[DFT-r2SCAN] monoclinic Zr2PtNiSi4 (Pm), -1.5% isotropic strain within the (100) plane: longest Ni bond length in the first coordination shell = 2.505 Å, strain perpendicular to the (100) plane = 1.477 %
[DFT-r2SCAN] orthorhombic RhNiAgIn3 (Amm2): longest Ni bond length in the first coordination shell = 2.813 Å
[DFT-r2SCAN] monoclinic NiPtBi3 (P21/m), uniaxial strain ∥ [001]: +0.75%: longest Ni bond length in the first coordination shell = 2.860 Å
[DFT-PBEsol] Gd2NiZn3 (Pmm2), -0.75% uniaxial strain along [010]: longest Ni bond length in the first coordination shell = 2.492 Å, average lateral strain = 0.332 %
[DFT-PBEsol] Co4NiCu5 (Cm), +1.2% biaxial strain in the (100) plane: longest Ni bond length in the first coordination shell = 2.552 Å, strain perpendicular to the (100) plane = -1.030 %
[DFT-r2SCAN] monoclinic BaAgNiAl5 (C2/m), uniaxial strain ∥ [010]: -0.75%: longest Ni bond length in the first coordination shell = 2.523 Å, average lateral strain = 0.139 %
[DFT-r2SCAN] orthorhombic Y2NiPdAs2 (Pmc21): longest Ni bond length in the first coordination shell = 2.331 Å
[DFT-PBEsol] monoclinic Fe7Ni3 (C2/m), uniaxial strain ∥ [001]: +2%: longest Ni bond length in the first coordination shell = 2.555 Å, average lateral strain = -0.549 %
[DFT-r2SCAN] orthorhombic Ni3Sb2 (Ibam), +1% isotropic strain within the (001) plane: longest Ni bond length in the first coordination shell = 3.185 Å, strain perpendicular to the (001) plane = -0.808 %
[DFT-r2SCAN] monoclinic Ir8Ni3 (C2/m), uniaxial strain ∥ [001]: +0.75%: longest Ni bond length in the first coordination shell = 2.711 Å, average lateral strain = -0.249 %
[DFT-PBEsol] orthorhombic Rh2Ni3 (Immm), +0.75% isotropic strain within the (001) plane: longest Ni bond length in the first coordination shell = 2.621 Å, strain perpendicular to the (001) plane = -0.670 %
[DFT-PBEsol] orthorhombic Fe3Ir2PdNi6 (Pmm2): longest Ni bond length in the first coordination shell = 2.629 Å
[DFT-r2SCAN] monoclinic Hf2NiSi2 (C2/m), +2.4% isotropic strain within the (001) plane: longest Ni bond length in the first coordination shell = 2.366 Å, strain perpendicular to the (001) plane = -2.107 %
[DFT-r2SCAN] orthorhombic Ti5Co6Ni (Immm), under an applied pressure of 3 GPa: longest Ni bond length in the first coordination shell = 2.641 Å, volume strain εV = -1.426 %
[DFT-r2SCAN] NiAg8In5 (Amm2), -1.5% biaxial strain in the (001) plane: longest Ni bond length in the first coordination shell = 3.063 Å, strain perpendicular to the (001) plane = 1.744 %
[DFT-PBEsol] orthorhombic Ru2IrCo3Ni2 (Pmmm), +1.5% isotropic strain within the (001) plane: longest Ni bond length in the first coordination shell = 2.584 Å, strain perpendicular to the (001) plane = -1.534 %
[DFT-r2SCAN] monoclinic NiCu6 (C2/m), uniaxial strain ∥ [010]: +1.5%: longest Ni bond length in the first coordination shell = 2.555 Å, average lateral strain = -0.544 %
[DFT-r2SCAN] orthorhombic NiPt3Te4 (Fmmm), +3% isotropic strain within the (001) plane: longest Ni bond length in the first coordination shell = 2.530 Å, strain perpendicular to the (001) plane = -2.325 %
[DFT-r2SCAN] NiPtTe10 (C2/m), +1% biaxial strain in the (001) plane: longest Ni bond length in the first coordination shell = 2.665 Å, strain perpendicular to the (001) plane = -0.695 %
[DFT-r2SCAN] monoclinic Ni3Ag6InSb (Cm), uniaxial strain ∥ [010]: -0.5%: longest Ni bond length in the first coordination shell = 3.008 Å
[DFT-r2SCAN] NiVO4 (Imma), +1.2% biaxial strain in the (001) plane: longest Ni bond length in the first coordination shell = 2.074 Å, strain perpendicular to the (001) plane = -0.595 %
[DFT-r2SCAN] PdNi7Si8 (Cm), +2% biaxial strain in the (010) plane: longest Ni bond length in the first coordination shell = 2.768 Å, strain perpendicular to the (010) plane = -3.249 %
[DFT-r2SCAN] monoclinic Co3NiAl2 (Cm), -1.6% isotropic strain within the (100) plane: longest Ni bond length in the first coordination shell = 2.626 Å, strain perpendicular to the (100) plane = 2.467 %
[DFT-r2SCAN] CoPtNi6Si8 (Pm), -1% biaxial strain in the (001) plane: longest Ni bond length in the first coordination shell = 2.756 Å, strain perpendicular to the (001) plane = 1.030 %